Simulation summary

TPSS gives the B1 FK (001) surface (5.4 Å thick film) an electron affinity χ of 0.71 eV.

PBEsol gives the Cl5K3Na2 (010) surface in Immm (12.1 Å thick film) a mean nearest-neighbour distance of 2.927 Å, a slab thickness between the outermost nuclei of 9.506 Å and a shortest interatomic distance of 2.807 Å.

PET-OMat-S (machine-learned potential) predicts that the Hf_Ti defect in H2TiZr in Pmmm (sublattice concentration 1/8) has an energy of substitution of -0.08 eV.

PBE0@PBE predicts that the (0001) surface of alpha-quartz BeF2 in P3121 (12.2 Å film) has a calculated minimum direct band gap of 10.20 eV.